Computed values

PET-MAD-S 1.6 (machine-learned potential) predicts that MgAu2Al (#139) (remark: doubtful: the cell and its end members may not have kept one structure) has a ΔE_mix vs. I4/mmm Mg3Al and I4/mmm Au3Al of -352.5 meV atom⁻¹.
vdW-DF2 gives a two-dimensional structure of ordered Cd0.5Hg0.5Te an EA of 4.27 eV.
DFT-HSE06 gives the neutral Al vacancy (VAl) (site 8 of 8) in TiMo2Al8 (#8) (33-atom cell, chemical potentials of the pure elements) (remark: doubtful: it includes the strain energy of another functional's geometry) a formation energy E_f of 2.11 eV.
DFT-r2SCAN predicts that a (10-11)-oriented film of CoNi2Al2 (approximately 9 Å thick, indexed in the ordered unit cell, with Si on the outermost Al sites) (remark: doubtful) has an E_vac − EF of 4.52 eV.